DFT results

compound	space group	system	functional	dilatation at 15% applied strain in tension [%]	dilatation at 16.5% applied strain in tension [%]	dilatation at 17% applied strain in tension [%]	dilatation at 17.5% applied strain in tension [%]	dilatation at 17.8% applied strain in tension [%]
AlN	P63mc	wurtzite structure, in tension along [2-1-10], other stresses relaxed	r2SCAN	4.4	3.8	3.4	3.0	2.2